Simulation summary

Q: What does r²SCAN give for SrV3O6 [R3m, No. 160]?
A: The net magnetic moment μ is 0.50 μB per atom.